First-principles data

r2SCAN predicts that a Mg-on-Ag substitution in AgC2N3 (space group Pnma, no. 62) (site fraction 1/8) has a substitutional energy of -2.14 eV.

r2SCAN gives Fe substituting for Pt (11-fold site) in Pt2Si (space group P31m) (1 in 18) a substitutional energy of 0.57 eV.

optB88-vdW gives a Ge-on-Ga substitution (site 1 of 3) in Ga3InTe3Se (space group P3m1, no. 156) (site fraction 1/12) (remark: doubtful: it includes the strain energy of another functional's geometry) a substitutional energy of 1.16 eV.

r2SCAN gives a Cl-on-S substitution (site 1 of 3) in a sheet of Zr2S3Se (site fraction 1/18) (remark: doubtful) a substitutional energy of -0.30 eV.